Simulation summary

optB88-vdW run on rhombohedral PbSnSSe [No. 160] finished: volume = 28.5 Å³/atom
PET-OMat-S (machine-learned potential) run on hexagonal Co3SiGe [No. 187], 3/3 SL finished: volume = 12.5 Å³/atom